Simulation summary

## AlBP2 (R3m), external pressure of 6 GPa
PBEsol results
remark: without LO-TO splitting
maximum zone-center phonon frequency (no LO-TO splitting): 735 cm⁻¹

## Nb8MoW (P-1)
HSE12s results
density of states within about 0.4 eV of the Fermi energy: 0.971 states/eV per atom
energy of mixing ΔE_mix (reference states: Nb4Mo and Nb4W, both in space group I4/m): 0.983 meV per atom

## hcp Al, applied [1-100]–[0001] shear of +1.2%
PET-OMAD-S (machine-learned potential) results
remark: without LO-TO splitting
maximum zone-center phonon frequency (no LO-TO splitting): 306 cm⁻¹

## Fe2Co3 (I4/mmm)
LDA results
ΔH_f: 0.04 eV per atom

## SnGeSi6 (R3)
PET-OMat-S (machine-learned potential) results
volume per atom: 20.3 Å^3/atom

## Cs2ScInI4Br2 (P-1)
PBEsol results
remark: doubtful
electron effective mass: 2.33 mₑ

## CsRbHfCl4Br2 (I-4m2)
r2SCAN results
remark: doubtful
hole effective mass (harmonic mean over directions): 1.501 mₑ

## SnGeSe4 (C2/m), biaxial ε_∥ = -1.5%, (100) plane
optB88-vdW results
wavenumber of the lowest-lying optical phonon at the Brillouin zone centre (negative if imaginary): 58.16 cm⁻¹

## CClF3 (Cmc21), at 8 GPa
HSE06+D3 results
wavenumber of the lowest-lying optical phonon at the Brillouin zone centre (negative if imaginary): 66.30 cm⁻¹

## Y2ZnSi (Amm2), at the lattice parameters of Y2ZnAl
rev-vdW-DF2 results
density of states within about 0.2 eV of the Fermi energy: 1.148 states/eV per atom
⟨v_F⟩: 2.402 10⁵ m/s

## ZrIrZnIn (F-43m)
LDA results
density of states within about 0.2 eV of the Fermi energy: 0.258 states/eV per atom
⟨v_F⟩: 2.805 10⁵ m/s

## WTa2Mo3 (Cmm2)
HSE12s results
density of states within about 0.2 eV of the Fermi energy: 0.472 states/eV per atom

## AuPAs (P3m1)
PBEsol results
ΔH_f: 0.07 eV per atom

## CrRu2Sn (R-3m)
HSE06 results
remark: doubtful
calculated E_gap: 0.28 eV

## Pb5S2Se3 (I4/mmm), biaxial ε_∥ = -1.5%, (001) plane
mBEEF results
total energy per atom referenced to zero strain: 6.013 meV per atom
average in-plane stress (tensile positive): -2.188 GPa

## Mn2PtGe (P4/mmm), ε_[100] = -3.6%, uniaxial
r2SCAN results
wavenumber of the lowest-lying optical phonon at the Brillouin zone centre (negative if imaginary): 99.17 cm⁻¹